Computed values

The (010) face of orthorhombic Nb$_4$O$_5$ [Cmmm] was studied in r2SCAN meta-GGA (remark: on (010), C next to Nb, H to O), where its dissociative chemisorption energy of CH$_4$ with fragments on neighbouring sites at the r²SCAN level equals 1.35 eV.

The (010) face of monoclinic Ag$_2$HgSiTe$_3$Se [Cm] was studied in r2SCAN meta-GGA (remark: on (010), C next to Ag, H to Te), where its dissociative chemisorption energy of CH$_4$ with fragments on neighbouring sites at the r²SCAN level equals 1.53 eV.

The (10$\bar{1}$2) face of trigonal YAl$_2$Ge$_2$ [P$\bar{3}$m1] was studied in r2SCAN meta-GGA (remark: on (10−12), C next to Y, H to Ge), where its dissociative chemisorption energy of CH$_4$ with fragments on neighbouring sites at the r²SCAN level equals 0.91 eV.

Within r2SCAN meta-GGA, the (010) surface of Ba2MoN3 [Cmce] (remark: on (010), C next to Ba, H to N) is found to have a dissociative chemisorption energy of CH$_4$ with fragments on neighbouring sites at the r²SCAN level of 0.47 eV.

Within r2SCAN meta-GGA, the (112) face of tetragonal CaZn$_2$AlSi [I4mm] (remark: on the Al side of (112), next to Al and Ca) is found to have a dissociative chemisorption energy of CH$_4$ with fragments on neighbouring sites at the r²SCAN level of -0.38 eV.

Within r2SCAN meta-GGA, the (110) face of tetragonal FeAl [P4/mmm] (remark: on (110), next to Al and Fe) is found to have a dissociative chemisorption energy of CH$_4$ with fragments on neighbouring sites at the r²SCAN level of 0.18 eV.

The (210) face of orthorhombic LiYbSb [Pnma] was studied in r2SCAN meta-GGA (remark: on (210), C next to Li and Yb, H to Sb), where its dissociative chemisorption energy of CH$_4$ with fragments on neighbouring sites at the r²SCAN level equals 0.86 eV.

The (001) face of orthorhombic BaIrIn$_4$ [Pmma] was studied in r2SCAN meta-GGA (remark: on (001), next to Ba and In), where its dissociative chemisorption energy of CH$_4$ with fragments on neighbouring sites at the r²SCAN level equals 0.22 eV.

The (001) face of tetragonal HfZr$_4$N$_4$ [I4/m] was studied in r2SCAN meta-GGA (remark: on (001), C next to Zr, H to Hf and Zr), where its dissociative chemisorption energy of CH$_4$ with fragments on neighbouring sites at the r²SCAN level equals -0.36 eV.